DFT results

1. HfSeO, ultrathin sheet, +2% biaxial strain in its plane: rVV10 energy relative to the unstrained structure 12.88 meV/atom, average in-plane stress (tensile positive) 2.707 N/m
2. WSSe, sheet, +2.4% biaxial strain in its plane: GFN1-xTB (tight binding) lowest zone-centre optic mode frequency (negative when imaginary) 206.6 cm⁻¹